Compound & Space group & Case & Method & Remark & D(E) averaged from about 0.2 eV below to about 0.2 eV above EF [states/eV per atom] \\
\hline
RhZnSn & F-43m & (110) surface, 10.7 Å film & r2SCAN meta-GGA & doubtful & 0.481 \\